hexagonal La2O3 in P-3m1, Hf on La's site next to Zr on La's site, charge +1, spin 1/2, about Cs symmetry, nucleus: La with 7 O at 2.39 to 2.65 Å, 4.0 Å from the atom with the most spin, mean of 2 alike; DD-PBE0 on HSE06 geometries (remark: this charge is never the stable one; the isotropic part lacks core polarization); ¹³⁹La isotropic hyperfine coupling constant: 19.5 MHz; anisotropic ¹³⁹La hyperfine coupling constant b (A∥ = a + 2b): 0.49 MHz